First-principles data

Formula  Space group  Functional  Theoretical density [g/cm³]  avg. NN distance rNN [Å]  Unit-cell parameter a [Å]  Lattice parameter c [Å]  Average distance from Au to its 14 nearest neighbors [Å]  Average distance from Ag to its 14 nearest neighbors [Å]
MgYAgAu  I4/mmm  DFT-r2SCAN  8.406  2.939  4.875  13.90  3.187  3.200